DFT results

[LDA] ordered Cs2MgPbAs1.5P0.5 [Fmm2]: volume = 32.1 Å³/atom
[PBEsol] ordered RbNaSe0.5Te0.5 [P4mm]: volume = 33.4 Å³/atom
[PET-MAD-S 1.6 (machine-learned potential)] ordered Al0.8Ga0.2P0.2As0.8 [R3m]: volume = 22.4 Å³/atom
[r2SCAN] CaRhCoP2 [I-4m2]: volume = 15.0 Å³/atom